First-principles data

## KIr2O6 (P-31m)
r²SCAN results
remark: the magnetic order is undecided
largest local moment: 0.19 Bohr magnetons
net magnetization: 0.00 T
absolute DOS spin polarization at EF: 0.00 %
energy gain of the FM state over the most stable alternative spin configuration: -1 meV per magnetic atom